Computed values

PET-OMat-S (machine-learned potential) predicts that TaMoC2 (P-6m2, #187) (+6.75% shear strain between [0001] and [11-20]) has an energy relative to the unstrained cell of 25.70 meV/atom and a shear stress of 11.24 GPa.

r2SCAN gives MgCd2Hg2Se5 (I-4m2, #119) (+0.8% biaxial strain in the (001) plane) an energy relative to the unstrained cell of 0.413 meV/atom and a mean in-plane stress, positive in tension of 0.316 GPa.